compound; symmetry; method; result
LaCoTcO6; P312; HSE06; calculated minimum direct band gap 1.82 eV
hexagonal AgAuZn intermetallic; P6_3/mmc; r2SCAN; "occupation n_4d per Ag atom 9.9; occupied Ag 4d band center relative to the Fermi level -4.86 eV; occupation n_5d per Au atom 9.8; occupied Au 5d band center relative to the Fermi level -4.83 eV; occupation n_3d per Zn atom 10; occupied Zn 3d band center relative to the Fermi level -7.65 eV"
monoclinic Sc2HfCo2 intermetallic; C2/c; r2SCAN; "average Bader charge of Sc 1.47 e; average Bader charge of Hf 0.63 e; average Bader charge of Co -1.78 e"
cubic rubidium sodium vanadium chloride (Rb2NaVCl6); Fm-3m; HSE06; calculated E_gap 2.90 eV